Simulation summary

crystal & system & theory & remark & result \\
\hline
Zn3 cluster on Cu(111) & lowest form found, unreacted with the surface & PBEsol & the same calculation in r2SCAN+rVV10 missed its lab check & binding energy per atom against isolated adatoms (positive if bound) 0.09 eV; energy to detach one atom as an isolated adatom 0.28 eV; energy per atom relative to the bulk metal 0.08 eV; binding energy per atom against free atoms (positive if bound) 1.51 eV \\
aluminum arsenide & Al-vacancy-assisted migration of Al-site Ge, path: the lowest for long-range travel, charge -2 & r2SCAN & not checked against measurements & migration barrier 2.10 eV; migration volume (positive if pressure raises the barrier) 0.7 Å³; slope of the migration barrier with tensile biaxial strain in the (001) plane (minimum over orientations) -49 meV/%; slope of the migration barrier with tensile biaxial strain in the (001) plane (maximum over orientations) 89 meV/%; slope of the migration barrier with tensile strain under uniaxial stress along [110] (minimum over orientations) -36 meV/%; slope of the migration barrier with tensile strain under uniaxial stress along [110] (maximum over orientations) 54 meV/% \\